| Crystal | Space group | System | Theory | Remark | Result |
|---|---|---|---|---|---|
| ZnSnO3 | Pnc2 | - | MACE-MPA-0+D3(BJ) (machine-learned potential) | - | incompressibility 170 GPa |
| Ti3W3Al2(10-10) slab | R32, rhombohedral | thickness t = 10.2 Å | r2SCAN+SOC | - | work function 4.01 eV |
| ZrSn4S2Se8 | P3m1 | neutral Se vacancy (site 1 of 8), 45-atom cell | HSEsol+SOC | - | calculated largest spacing between adjacent energy levels near the Fermi level 0.882 eV; calculated HOMO-LUMO gap 0.882 eV |
| Pt2Ag3(10-11) slab | R-3m, rhombohedral | thickness t = 4.8 Å | PBEsol | - | work function 5.09 eV |
| NbS | P-3m1, trigonal | Ti-on-Nb substitution (Ti_Nb), 1 out of 18 | r2SCAN+SOC | - | electronic density of states near the Fermi level (within about 0.4 eV) 0.606 states/eV per atom |
| In2AlAs3(110) slab | C222_1, orthorhombic | thickness t = 5.6 Å | r2SCAN | doubtful: the cells may differ in a second way, such as a distortion that only some of them made, so their differences needn't come from the stated change | calculated energy band gap 0.74 eV |
| CuAl2O4 spinel | - | Fe-on-Cu substitution (Fe_Cu), 1 out of 4 | PBEsol | - | a-axis length 8.093 Å; mean dopant–neighbour distance over the 4 closest atoms 1.900 Å; change in average atomic volume 0.527 % |
| PoBiBr | P3m1 | - | PET-MAD-S 1.6+D3(BJ) (machine-learned potential) | - | min. optical phonon freq. at Γ (imag. as negative) 63.41 cm^-1 |
| Rb3AuI2 | I4/mmm | - | PBEsol | - | incompressibility 11 GPa |
| ZnBi2O6(11-20) slab | P-31m, trigonal | thickness t = 10.9 Å | r2SCAN | - | ionisation energy 8.04 eV |
| Yb4As3 | I-43d, cubic | neutral Xe interstitial defect (Xe_i), periodic cell with 28 atoms | HSE12s | - | electronic density of states near the Fermi level (within about 0.4 eV) 0.260 states/eV per atom |
| ScSbTe3(010) slab | Pnma, orthorhombic | thickness t = 8.4 Å | HSE06 | - | calculated direct band gap 1.383 eV |
| AlGa3S4I4 | Cm | - | rVV10 | - | V/N 29.6 A^3/atom |
| La6In2NO | Fm-3m, cubic | neutral La vacancy (V_La), periodic cell with 40 atoms | HSE06 | - | electronic density of states near the Fermi level (within about 0.4 eV) 0.456 states/eV per atom |
| Zr8CN2 | C2/m | - | PET-OMAD-S (machine-learned potential) | - | V/N 17.4 A^3/atom |
| MgBi2O6 | P42/mnm | Co substituting for Bi, 1 in 8 | r2SCAN | - | a-axis length 4.801 Å; c-axis length 9.617 Å; mean dopant–neighbour distance over the 6 closest atoms 1.886 Å; change in average atomic volume -3.158 % |
| Au5Cu3 | P4/mmm | (110) surface, 6.0 Å film | EAM (force field) | - | surface energy per unit area 1.23 J m⁻² |
| ScTe2(001) slab | Immm, orthorhombic | thickness t = 13.5 Å | PBEsol | - | average nearest-neighbor distance 2.954 Å; geometric slab thickness excluding atomic radii 12.42 Å; shortest interatomic distance 2.860 Å |
| Mg5Ag2Zn | Pbam | Ni substituting for Zn, 1 in 4 | OFR2 | - | electronic density of states near the Fermi level (within about 0.4 eV) 0.321 states/eV per atom |
| CrRu2(100) slab | Pnma, orthorhombic | thickness t = 10.3 Å | TM | - | electronic density of states near the Fermi level (within about 0.2 eV) 1.042 states/eV per atom |
| CuAlTe2 | I-42d | Mn substituting for Al, 1 in 10 | PBEsol | doubtful: the moment doesn't fit the electron count, so bands are partly filled on this k-mesh | net μ_spin per cell 4.101 μB; largest local magnetic moment (spin contribution) 3.996 μB |
| CuHgInTe3(010) slab | Cm, monoclinic | thickness t = 11.1 Å | HSE06 | - | calculated energy band gap 1.33 eV |
| La8AsSe4S3 | R-3m, rhombohedral | neutral La vacancy (V_La) (next to 1 As, 2 S and 3 Se), periodic cell with 32 atoms | r2SCAN+D3(BJ) | - | electronic density of states near the Fermi level (within about 0.4 eV) 0.460 states/eV per atom |
| LiCaUF8 | I-4, tetragonal | - | SOGGA | - | largest local magnetic moment (spin contribution) 1.015 μB |